Computed values

With DFT (r2SCAN), we obtain for ZrVN2 (P-3m1) (-4.5% biaxial strain in the (0001) plane, other dimensions held) an electronic density of states near the Fermi level (within about 0.2 eV) of 0.558 states/eV per atom and an average v_F of 3.829 10⁵ m/s.